Calculated properties

crystal  system  method  remark  H dissociation energy to an interstitial site 8.4 Å into Si$_{0.5}$Ge$_{0.5}$, E$_F$ at E$_V$ of Si$_{0.5}$Ge$_{0.5}$ (positive if bound) [eV]  binding energy (positive if bound) relative to interstitial H 8.4 Å into the Si$_{0.5}$Ge$_{0.5}$, Fermi level at mid-gap of Si$_{0.5}$Ge$_{0.5}$ [eV]  hydrogen binding energy (> 0 if bound) relative to the interstitial 8.4 Å within Si$_{0.5}$Ge$_{0.5}$, E$_F$ at the CBM of Si$_{0.5}$Ge$_{0.5}$ [eV]
Si dangling bond (backed by one Ge, one O and one Si) with added H near the interface of SiO2 on Si0.5Ge0.5(001) strained to Si  at a depth of 0.7 Å in the Si$_{0.5}$Ge$_{0.5}$ from interface 2  HSE06 hybrid DFT  one site in one model; a lower structure may be missing; this method missed its lab check  2.27  2.48  2.11